{"formula": "pristine copper (111) substrate", "case": "surface Cu atom (bonded to 9 Cu, and to Mg of the adsorbate; level with the adsorbate-free surface's top heavy atom; one of 4 alike) beside intact adsorbed MgCp2, coverage = 1.14/nm2", "xc": "r2SCAN ΔSCF on r2SCAN+rVV10 geometries", "remark": "its lab check passed, but had no case like this; partly dissociated, with a bond stretched by over 18%; at best metastable, as a reacted form is lower", "core-level Cu 2p3/2 binding energy (from the Fermi level, calibrated to one measured line) [eV]": 932.58, "core-level Cu 2p3/2 binding-energy shift (relative to the substrate's own line) [eV]": -0.22, "initial-state part of the Cu 2p3/2 shift (relative to the substrate's own line) [eV]": -0.29, "final-state (screening) part of the Cu 2p3/2 shift (relative to the substrate's own line) [eV]": 0.07}